DFT results

Ruddlesden-Popper Sr3Mn2O7, for T = 600 K by r²SCAN+U -> lattice thermal conductivity 4.2 W/(m K), isotopically pure lattice thermal conductivity 4.2 W/(m K), lattice thermal conductivity in 100 nm grains 3.5 W/(m K), lattice thermal diffusivity 1.3 mm²/s, isochoric heat capacity 3.23 MJ/(m³ K), heat capacity weighted anharmonic linewidth percent of frequency 4.8
SrMnSbO6 in P312, trigonal, for T = 600 K by r²SCAN+U -> lattice thermal conductivity 1.6 W/(m K), isotopically pure lattice thermal conductivity 1.6 W/(m K), lattice thermal conductivity in 100 nm grains 1.4 W/(m K), lattice thermal diffusivity 0.56 mm²/s, isochoric heat capacity 2.81 MJ/(m³ K), heat capacity weighted anharmonic linewidth percent of frequency 5.2
Ba2RhNbO6 in P6_3/mmc, hexagonal, for T = 600 K by r²SCAN -> lattice thermal conductivity 2.5 W/(m K), isotopically pure lattice thermal conductivity 2.5 W/(m K), lattice thermal conductivity in 100 nm grains 2.1 W/(m K), lattice thermal diffusivity 0.89 mm²/s, isochoric heat capacity 2.83 MJ/(m³ K), heat capacity weighted anharmonic linewidth percent of frequency 3.5
HoVO4 in I4_1/amd, tetragonal, for T = 600 K by r²SCAN -> lattice thermal conductivity (a) 3.8 W/(m K), lattice thermal conductivity (b) 3.8 W/(m K), lattice thermal conductivity (c) 4.8 W/(m K)